Calculated properties

a bilayer of HfSSe (Se-Hf-S from the bottom) on HfS2 in AbC BaC stacking (sites lettered from the bottom, anions in capitals, strained to a common lattice) was studied in optB86b-vdW (remark: not checked against measurements; sensitive to the choice of valence shells), where its total energy relative to the AbC AcB stacking equals 3.13 meV per unit cell and its interlayer gap Δz between the interfacial atomic planes equals 3.085 Å.
A Si atom (bonded to 4 O at 1.58 to 1.62 Å; 3.8 Å from the defect's centre; 3.3 Å into the amorphous SiO2 from the other interface) at interstitial C (charge +2; 3.9 Å into the amorphous SiO2 from the interface) in a stack of 4H-SiC(11-20)/SiO2 interface structure was studied in HSE06 ΔSCF (remark: atoms' shifts narrowly missed their lab check; one small model of the interface; includes a wider rearrangement of the stack; not converged with the cell's size; the frozen core made Si's shifts 12% too large in test molecules), where its ΔBE (Si 2p, same atom, with defect minus without) equals 0.18 eV.
the second transition state in the aqueous cleavage of the W-O bond of WO2(OH)-OWO2OH (a cluster model of WO3) by F⁻ (4 further explicit waters, etchant at 1 mol/L, a path on which the metal first binds the new group; at this point: H transfer) was studied in ωB97M-V/SMD//B3LYP-D4, where its W-O WBO (bond to leaving group) equals 0.26, its intrinsic atomic orbital (IAO) charge on the W center equals 2.10 e and its IAO-derived partial atomic charge on the O being displaced equals -0.86 e.
Cu at the Σ3 (112)[1-10] symmetric tilt grain boundary of bcc Ta (one solute atom per 0.80 nm²) was studied in PBEsol (remark: the same calculation in r2SCAN missed its lab check), where its ΔE_seg for the most stable segregation site, bulk Ta substitutional reference (negative = attractive) equals -0.06 eV.
Within PBEsol, monoclinic (P21/c) HfO2 with S on 1.56% of the anion sites (stress-free, Hf32O63S cell) (remark: not checked against measurements) is found to have a tr(ε∞)/3 of 5.08.
layered hexagonal phase of GaN containing zinc at 37.5% and molybdenum at 12.5% of the cation sites, constrained to stay flat (stress-free, one quasi-random Ga24Zn18Mo6N48 cell) was studied in PBEsol (remark: not checked against measurements; a structure wasn't relaxed in its final electronic state; a structure has almost no gap, so the k-mesh may be too coarse; an electronic state is unsure), where its energy relative to the wurtzite phase equals 201.1 meV per formula unit.
Within rev-vdW-DF2, the reaction Al(CH3)2Cl* → Al(CH3)Cl* + CH3* on Al-terminated RuAl(100) precovered with 2.5 Me-amd per nm² (1.61 nm² cell, Me-amd: N,N'-dimethylacetamidinate) (remark: this method missed its lab check on clean surfaces' barriers; the layer rearranges into a higher form than its reference, and a lower one may exist; any barrier to entering the layer is left out) is found to have a TS energy vs. gas-phase reactant of -0.54 eV.
Within r2SCAN+rVV10, single zirconium adatom on suspended monolayer InSe without defects (remark: this method missed its lab check; a lower state that displaces an atom of the sheet isn't counted) is found to have an E_bind at the most favourable binding site, free-atom reference, positive when bound of 3.58 eV and a ΔE at the most stable site vs. bulk Zr of 2.38 eV.
Within optB86b-vdW on r2SCAN geometries, solute Ca atoms in TiC (Fm-3m, #225) (rich limits set by the pure elements or spontaneous vacancies, ignoring other compounds) (remark: the same calculation in r2SCAN missed its lab check; this route is in doubt) is found to have an equilibrium activation energy for diffusion by the Ti vacancy mechanism, relative to its most stable site (Ti-rich limit) of 8.08 eV and an equilibrium activation energy for diffusion by the Ti vacancy mechanism, relative to its most stable site (C-rich limit) of 7.22 eV.
Within HSE06, a Mn–S defect pair (Mn_Ga–S_N) in GaN (in its lowest form at each charge) (remark: the pair may not be bound; a doubtful electronic state; not checked against measurements) is found to have a (+2/+1) charge transition level above the VBM at -1.5% hydrostatic volume change of 0.355 eV, a Fermi level above EV at which the stable charge state changes between +2 and +1, with -2% biaxial strain in the (001) plane of 0.393 eV, a Fermi level above EV at which the stable charge state changes between +2 and +1, with +2% biaxial strain in the (001) plane of 0.283 eV, a (+2/+1) charge transition level above the VBM at -1% strain under uniaxial stress along [100], most favorable defect orientation of 0.293 eV and a (+2/+1) charge transition level above the VBM at +1% strain under uniaxial stress along [100], most favorable defect orientation of 0.290 eV.
The band of the scissor of NH2 bonded to Si (4 modes per cell) at the reacting site before the step N-H* + SiMe3(NMe2) → N-SiMe3* + HNMe2 on amorphous Si3N4 slab bearing 4.3 NH2 and 4.3 NH per square nanometer of surface (1.2 nm² cell) was studied in PBEsol (remark: such values missed their lab check in r2SCAN+rVV10; one small patch, and a learned potential made the glass), where its intensity-weighted mean harmonic frequency equals 1481 cm-1.
Within HISS + one-dimensional multiphonon theory with HSE06 coupling, Sn on In's site next to Zn on Ga's site in InGaZnO4 (P2/m) (with its cations ordered, on the In site with 6 O neighbours at a mean 2.19 Å, net spin 1 μB at charge +1 and 0 μB at charge 0) (remark: such values missed their lab check badly, and real capture can be far faster) is found to have a σp (direct multiphonon, 300 K, q = 0) of 4.9e-16 cm².
Within r2SCAN with a full core hole, an O atom (neighbours Ga at 1.85 Å (which has 4 O), Ga at 1.86 Å (4 O), Ga at 1.93 Å (3 O); 3.13 Å from the defect) at an O vacancy (charge 0; the missing O was bonded to 3 Ga; nearest metals Ga at 1.4 Å, Ga at 1.6 Å, Ga at 2.3 Å, Ga at 3.4 Å and Zn at 3.4 Å) in amorphous Ga-Zn-O with Ga:Zn = 2:1 (1 eV broadening, energy scale calibrated to ZnO's measured peak) (remark: such values missed their lab check; a learned potential made the glass) is found to have an O K-edge onset energy (σ = 0.25 Mb) of 533.01 eV, a centroid energy of the O K-edge absorption spectrum between 528 and 548 eV of 538.86 eV, a photon energy of the 1st of 3 absorption maxima at the oxygen K edge of 534.6 eV, an O K-edge photoabsorption peak location (no. 2 of 3) of 538.7 eV and a position of the 3rd of 3 oxygen K-edge X-ray absorption peaks of 546.2 eV.
Within r2SCAN+rVV10 on r2SCAN geometries, an extra Ag atom in amorphous In2O3 (charge +1, Fermi level at mid-gap, mean over cells' lowest sites) (remark: not checked against measurements; a learned potential made the glass) is found to have an E_sol (ref. bulk Ag) of 0.17 eV and an incorporation energy relative to an isolated Ag atom of -3.01 eV.
A Zn atom (bonded to 4 O; 2.62 Å from the defect) at interstitial H (charge -1; as a hydroxyl; nearest metals In at 2.6 Å, Zn at 2.6 Å, Zn at 2.6 Å, In at 2.7 Å and In at 2.8 Å) in amorphous In-Ga-Zn-O (In:Ga:Zn = 2:1:2) was studied in r2SCAN (remark: not checked against measurements; a learned potential made the glass; it may ionize in a larger cell; metals trap two of the electrons, and in HSE06 such forms are almost never as stable as charge +1; without the cell's charged background, about 0.2 eV higher per unit of positive charge; with the core hole its sign may differ), where its initial-state chemical shift of the Zn 1s binding energy from its mean in the defect-free film equals 0.10 eV and its initial-state Zn 1s core-level binding energy shift relative to the same atom in the defect-free structure equals 0.06 eV.
Within LDA, perovskite-phase BaZrO3 with 2 gallium substituted for zirconium and 1 oxygen vacancy for every 8 formula units (lowest arrangement found, stress-free, space group Amm2, pseudocubic axes a ≤ b ≤ c) (remark: the same calculation in r2SCAN+rVV10 missed its lab check) is found to have a soft phonon frequency for polarization along a of 211 cm-1, a frequency of the b-polarised soft phonon of 211 cm-1, a soft-mode wavenumber along c of 115 cm-1, a Δε_soft/ε_ion along a of 0.21, a proportion of the ionic dielectric response along b arising from the soft phonon of 0.21 and a soft-mode fraction of the ionic dielectric constant along c of 0.48.
Within DD-PBE0 on HSE06 geometries, Ti on Si's site next to interstitial N in 4H-SiC (P63mc) (4H polytype, charge +2, spin 1/2, on the quasi-cubic site of Si, about Cs symmetry, nucleus: Si with 1 N at 1.83 Å and 3 C at 1.83 to 1.88 Å, 1.83 Å from the atom with the most spin) (remark: the isotropic part lacks core polarization) is found to have a ²⁹Si Fermi contact term of 10.4 MHz and a silicon-29 dipolar hyperfine coupling constant (A∥ − A_iso)/2 of 0.25 MHz.
The ligand transfer F* + BCl3 → Cl* + BFCl2, which hands Cl to a top Ga atom (originally bonded to 5 F) on fivefold site on the (01-12) surface of GaF3 (2.01 nm² cell) was studied in ωB97M-V//r2SCAN+rVV10 (remark: not checked against measurements), where its energy of the deepest well located, relative to the separated reactants equals -2.06 eV.
O-deficient site (V_O) with added N close to the a-HfO2/a-SiO2 interface (5.5 Å into the amorphous HfO2 from interface 1) was studied in HSE06 (remark: one site in one model), where its integrated spin density in charge state 0 equals 1 Bohr magnetons, its shortest bond length of the N atom, to Hf, charge state 0 equals 2.104 Å, its atomic charge of N in the intrinsic atomic orbital basis, charge state 0 equals -0.63 e and its Hirshfeld spin on the main spin-bearing atom, N, q = 0 equals 0.74 Bohr magnetons.
Within RPBE//rev-vdW-DF2, the formation of NH2NH* and H* from N2H4* on the Rh(111) slab with Cp preadsorbed at a surface density of 1.3 nm⁻² (1.57 nm² cell) (remark: any barrier to entering the layer is left out) is found to have a TS energy vs. gas-phase reactant of 0.46 eV.
An O atom (neighbours Ga at 1.85 Å (which has 4 O), Ga at 1.95 Å (5 O), In at 2.10 Å (5 O); 2.66 Å from the defect) at an O vacancy (charge 0; the missing O was bonded to 3 In and 1 Ga; nearest metals Ga at 1.6 Å, In at 1.8 Å, In at 2.6 Å, In at 2.7 Å and Ga at 3.2 Å) in amorphous In-Ga-Zn-O (In:Ga:Zn = 1:4:1) (1 eV broadening, energy scale calibrated to ZnO's measured peak) was studied in LAK with a full core hole on r2SCAN geometries (remark: such values missed their lab check; a learned potential made the glass), where its O K-edge onset energy (σ = 0.25 Mb) equals 532.02 eV, its centroid energy of the O K-edge absorption spectrum between 528 and 548 eV equals 538.77 eV, its photon energy of the 1st of 3 absorption maxima at the oxygen K edge equals 534.5 eV, its O K-edge photoabsorption peak location (no. 2 of 3) equals 539.2 eV and its position of the 3rd of 3 oxygen K-edge X-ray absorption peaks equals 542.0 eV.
Within RPBE, Sn_4/(2×1)-O/W(110) (θ_O = 0.5 ML, O at 3-fold hollow sites) (unreacted with the surface) (remark: the same calculation in r2SCAN+rVV10 missed its lab check; a larger cell may hold a lower, longer shape; the flat form isn't level) is found to have a flat-lying to heaped or upright conversion energy of 0.19 eV.
Vacancy-mediated migration of Zr in Ti2N (P42/mnm, #136) (on Ti's site, paired with a vacancy of Ti, rich limits set by the pure elements or spontaneous vacancies, ignoring other compounds) was studied in PBEsol on r2SCAN geometries (remark: the same calculation in r2SCAN missed its lab check; diffusion in real samples may be far faster), where its diffusion activation energy at the equilibrium vacancy concentration under Ti-rich conditions equals 6.30 eV and its diffusion activation energy at the equilibrium vacancy concentration under N-rich conditions equals 4.10 eV.
An O atom (bonded to 2 Ga and 1 Zn at 1.81 to 2.00 Å) (the lower in coupling of 2 such) in amorphous Ga-Zn-O with Ga:Zn = 5:1 (defect-free, quenched sample 8) was studied in r2SCAN with semicore states (remark: such values missed their lab check; a learned potential made the glass), where its ¹⁷O NMR quadrupolar coupling parameter C_Q equals -2.85 MHz.
Al(CH3CH(CH2)CH3)F2 adsorbed on Al-terminated Ni2Al3(10-11) was studied in optB88-vdW//rev-vdW-DF2 (remark: the same calculation in rev-vdW-DF2 missed its lab check), where its E_ads (negative if bound) equals -2.59 eV and its formation energy taking Al(s), CH4(g), HF(g) and H2(g) as the reference states equals -3.00 eV.
The reaction O-H* + Ta(NMe2)5 → O-Ta(NMe2)4* + HNMe2 (first ligand exchange) on Ge(100)-(2×1):OH,H with one OH and one H per dimer and the OH groups aligned along one side of the row (1.28 nm² cell) was studied in rev-vdW-DF2//r2SCAN+rVV10 (remark: not checked against measurements), where its binding energy before reaction (negative if bound) equals -0.79 eV, its energy change on going from the separated reactants to the separated products equals -1.14 eV, its energy of the separated products relative to the separated reactants, at the best site found equals -1.39 eV, its energy change from separated reactants to products still adsorbed on the surface equals -1.99 eV and its E_des of the gaseous product equals 0.85 eV.
an O interstitial near the Al2O3/Al0.25Ga0.75N(0001) interface (0.9 Å into the amorphous Al2O3 from interface 1, the Ga face, (0001), of Al0.25Ga0.75N against Al2O3, bonded to 3 Al at charge +1, bonded to 3 Al at charge -2) was studied in HISS (remark: one site in one model; the defect moves or rebonds away from this site; the same calculation in HSE06 missed its lab check), where its effective U for charge state -1 equals -0.90 eV.
One N2 molecule in amorphous phase of Al3O3N (at one cell's bottleneck, in a ring of 6 Al and 6 O atoms, centred 0.77 Å from the nearest atom of the undisturbed glass, closest contact N to Al 1.92 Å, at the transition state) was studied in r2SCAN+rVV10 (remark: a learned potential made the glass; bonds of the glass change; for the intact gas, which may also react with the glass; a lower path may be missing), where its QTAIM charge of the molecule equals -0.28 e, its guest molecule bond length equals 1.127 Å, its maximum atomic displacement of the glass equals 1.72 Å and its glass strain energy equals 3.33 eV.
Within harmonic transition-state theory on r2SCAN+rVV10//rev-vdW-DF2, adsorbed Al(C2H5)2I splitting into adsorbed Al(C2H5)I and C2H5 on θ-CuAl2(101) (Al/Cu-terminated) (remark: the same calculation in rev-vdW-DF2 missed its lab check on barriers; a bond is so stretched that an adsorbate may be little more than its pieces; the barrier may be far too high, as the path may not begin at the reactant's lowest pose; no saddle was found on the path) is found to have a log10 of the forward rate constant in s⁻¹ at 200 °C of 6.4, a log10 of the forward rate constant in s⁻¹ at 300 °C of 7.5 and a log10 of the forward rate constant in s⁻¹ at 400 °C of 8.4.
the vapor-phase protolysis MoO2F2 + (CH3)2NNH2 -> MoO2(CH3N(CH3)NH)F + HF was studied in r2SCAN-D4//ωB97X-D3(BJ) (remark: the same calculation in ωB97M-V missed its lab check on transition metals' reaction enthalpies), where its enthalpy of reaction at 298 K equals 9.4 kJ/mol.
Within RPBE on r2SCAN geometries, Rh on the Nb site (Rh_Nb) in Nb2N (P-31m, #162) (remark: not checked against measurements) is found to have a dissolution energy of Rh with elemental bulk Rh and Nb as reference states of 2.01 eV.
Within HSE06//r2SCAN+rVV10, the reaction O(surface) + 2 HBr(g) → 2 Br(surface) + H2O(g) on SrTiO3(001) (tetragonal, SrO-terminated), starting from the bare surface, with 0.8 O per square nanometre exchanged for 2 Br apiece (1.21 nm² cell) (remark: not checked against measurements) is found to have a mean energy of reaction for building up this coverage from zero of -3.83 eV.